Calculated properties

| Compound | Case | Theory | Remark | Result |
|---|---|---|---|---|
| a-Si₃N₄ surface bearing 4.3 NH₂ groups and 4.3 NH groups per nm² | reaction [C2H3O2]* + Hf(OtBu)4 → OtBu* + [C2H3O2]Hf(OtBu)3 (Hf(OtBu)4 = tetrakis(tert-butoxo)hafnium) at a full inhibitor layer of acetic acid (bound by AcOH + NH2* → C2H3O2* + NH3; 4.3 per nm²), less one molecule per cell,, 1.16 nm² cell | r²SCAN+rVV10 | not checked against measurements; an unconfirmed saddle; its edge-sharing tetrahedra may be unusually reactive; one patch of a glass that a learned potential made; the slab has a lower form | saddle-point energy relative to the isolated reactants 1.89 eV |
| dissociation of adsorbed CH₃C(CH₃)C(CH₃)CH₃ into adsorbed CH₃C(CH₂)C(CH₃)CH₃ and H on Ru(10-15) | - | rev-vdW-DF2 | - | C–H distance in the transition state, breaking bond 1.40 Å; abs(ν_imag) at the TS, rigid slab 684 cm^-1; transition-state net Bader charge of the adsorbate -0.22 e; ZPE(TS) − ZPE(reactant state) -0.09 eV |